Calculated properties

When NbOI₂-structured monolayer NbOCl₂ (in a form with the cell's two metals shifted opposite ways, on its own relaxed lattice) is calculated with PBEsol (remark: not checked against measurements), the E − E_polar is 4.97 meV per 8-atom cell.